Q: What does r2SCAN meta-GGA give for Si5C3 [R3m]?
A: The DOS near E_F (about ±0.2 eV) is 0.151 states/eV per atom.

Task: estimate the r²SCAN+D3(BJ) result for InSnSb [P6_3mc] (+2.4% uniaxial strain along [0001], other dimensions held).
Answer: DOS near E_F (about ±0.2 eV) 0.394 states/eV per atom, strain energy 3.136 meV per atom and uniaxial normal stress (compression negative) 1.371 GPa

Task: estimate the WC result for hcp Mg [P63/mmc] (-3.6% uniaxial strain along [11-20], other dimensions held).
Answer: DOS near E_F (about ±0.2 eV) 0.395 states/eV per atom, mean Fermi velocity ⟨v_F⟩ 9.291 10⁵ m/s, Drude ħω_p (rms average over x, y and z) 7.758 eV, ρ × λ (directional average) 9.565 10⁻¹⁶ Ω m² and uniaxial normal stress (compression negative) -2.820 GPa

Q: What does optB88-vdW give for AlRuGa [Cmcm] (remark: doubtful: the average over energy may be far from the value at the Fermi level itself, and can even change the other way)?
A: The DOS near E_F (about ±0.2 eV) is 0.223 states/eV per atom.

Q: What does vdW-DF give for SrPtZn2 [R3m]?
A: The DOS near E_F (about ±0.2 eV) is 0.466 states/eV per atom, the mean Fermi velocity ⟨v_F⟩ is 6.354 10⁵ m/s, the Drude ħω_p (rms average over x, y and z) is 5.404 eV, the intraband plasma energy for polarisation parallel to the basal plane is 6.159 eV, the ρ × λ (directional average) is 13.31 10⁻¹⁶ Ω m² and the ρ_0λ within the basal plane is 11.03 10⁻¹⁶ Ω m².

Q: What does HSE06 hybrid DFT give for ZrRhPdCu [Pmmm]?
A: The DOS near E_F (about ±0.2 eV) is 0.145 states/eV per atom.

Task: estimate the HSE06 hybrid DFT result for Pd4PtAg4 [I4/mmm] (+2% uniaxial strain along [001]).
Answer: DOS near E_F (about ±0.2 eV) 0.362 states/eV per atom, strain energy 1.419 meV per atom and uniaxial normal stress (compression negative) 1.244 GPa

Task: estimate the HSE06 hybrid DFT result for Si3Te4 [R-3m] (on the lattice of Ge3Te4) (remark: doubtful).
Answer: DOS near E_F (about ±0.2 eV) 0.453 states/eV per atom